First-principles data

Task: estimate the DFT-PBEsol result for Y incorporated on the La sublattice (20-fold site) in LaPt2Ni (space group C2/m) (sublattice concentration 1/9).
Answer: lattice constant a 9.317 Å, lattice constant b 5.380 Å, lattice constant c 8.916 Å, mean distance from the doped site to its 20 nearest neighbours 3.286 Å and change in volume per atom -0.416 %

Q: What does vdW-DF2 give for the La2AsTe(110) surface (space group P4/mmm) (6.3 Å thick layer)?
A: The work function is 3.3 eV.

Q: What does DFT-HSE06 give for a neutral Sr vacancy in SrIrIn6 (space group Pmma) (32-atom simulation cell, with respect to the elemental phases) (remark: doubtful: it includes the strain energy of another functional's geometry)?
A: The defect formation energy is 2.1 eV.

Q: What does rVV10 give for WReS4 (space group Pmmn)?
A: The energy of formation is -0.6 eV per atom.

Task: estimate the DFT-r2SCAN result for Li substituting for Au (next to 8 Au, 3 In and 1 Pd) in PdAu3In2 (space group C2/m) (1 in 18).
Answer: change in volume per atom -1.006 %

Q: What does r2SCAN+SOC give for a neutral Al vacancy in NbAuAl (space group I4mm) (27-atom simulation cell, with respect to the elemental phases)?
A: The defect formation energy is 1.7 eV.

Q: What does DFT-r2SCAN give for Rb2HfF6 (rubidium hexafluorohafnate) (space group P-3m1)?
A: The calculated smallest direct gap is 8.242 eV.

Task: estimate the HISS result for the ZrTi5C6(010) surface (space group C2/m) (9.3 Å thick layer).
Answer: work function 4.0 eV